{"formula": "Mo(110) (clean surface)", "case": "Cl atom (bonded to 3 Mo of the surface) of reacted MoO2Cl2 (split into ClMo (on Mo), 2 × O (on Mo) and Cl (on Mo)), θ = 0.89 nm⁻²", "xc": "r2SCAN+rVV10", "remark": "other products may be lower", "shortest Cl–Mo_surf bond distance [Å]": 2.52, "longest Cl–Mo(surf) bond length [Å]": 2.57, "height along the surface normal, measured from the adsorbate-free slab's topmost heavy atom [Å]": 2.0}